DFT results

DFT-PBEsol run on orthorhombic NbMo2 (Fmmm) finished: atomic volume = 16 Å³ per atom
MACE-MPA-0 (machine-learned potential) run on Rb2KTcO4 (I-4) finished: lowest zone-centre optic mode frequency (negative when imaginary) = 50.49 cm⁻¹
DFT (r2SCAN) run on trigonal ScLaPt2Al2 (P-3m1) finished: a = 4.452 Å, lattice parameter c = 7.090 Å, ρ_calc = 8.570 g/cm³, mean nearest-neighbor separation = 2.753 Å, distance from lanthanum to the closest atom in its first coordination shell = 3.338 Å, distance from La to its farthest first-shell neighbor = 3.545 Å
DFT-PBEsol run on orthorhombic PdNi5 (Cmmm) finished: atomic volume = 11 Å³ per atom
MGGAC run on trigonal Al3AsSb2 (P3m1) finished: conduction-band effective mass = 0.20 m_e
WC run on orthorhombic ZrSi2 (Cmmm) finished: electronic density of states near the Fermi level (within about 0.2 eV) = 0.323 states/eV per atom, energy relative to the Cmcm phase = 101.0 meV per atom
DFT (LDA) run on Ti2MoGeSi5 (C2) finished: ΔH_f = -0.6 eV per atom
PET-OMAD-S (machine-learned potential) run on tetragonal Ti3NbN4 (I4/mmm) finished: bulk elastic modulus = 273 GPa